Computed values

Crystal; Symmetry; Case; Method; Remark; Result
NaIn2GaI4; P2/m; neutral I vacancy (next to 1 Ga, 3 In and 2 Na), 32-atom cell; hybrid DFT (HSE06); doubtful: a hybrid seldom loses a moment, so this one has probably kept a false state from its start; "computed widest gap near the Fermi level 1.318 eV; computed gap between filled and empty levels 0.000 eV; net spin moment of the cell 0.000 μB; largest spin moment on one atom 0.000 μB"
ZrTaS2Te2; P3m1; -; HSE06+D3(BJ); -; density of states within about 0.4 eV of the Fermi level 0.379 states/eV per atom
K₄Sc₂In₂PO₇; P1; dopant pair: middle; MS-B86bl; doubtful: it includes the strain energy of another functional's geometry; interaction energy of the pair (negative for attraction) -2.100 eV
Zr₂TiC₂; C2/m; -; DFT (r2SCAN); -; volume 14.6 Å³ per atom
Rb₂CdSnTe₄; I4̄2m; -; HISS; -; mean electron effective mass 0.36 electron masses
Co₃Ag₂Al; C2/m; (100) face, 12.2-Å-thick slab; DFT-PBEsol; -; work function 4.35 eV
Nb₂Mo₃; P4/mmm; -; hybrid DFT (HSE06); doubtful: it includes the strain energy of another functional's geometry; formation energy -0.12 eV per atom
Y4InSe3; I4/mmm; neutral H interstitial, 32-atom cell; DFT (r2SCAN); -; density of states within about 0.4 eV of the Fermi level 0.287 states/eV per atom